## Mg$_{2}$AuAlS$_{4}$ (space group I$\bar{4}$2m, No. 121)
HSE06 hybrid DFT results
formation energy: -1.16 eV per atom

## SrCaPb (space group Pnma, No. 62)
HSE06 hybrid DFT results
computed minimum direct energy gap: 0.65 eV
computed E$_{g}$^SOC: 0.43 eV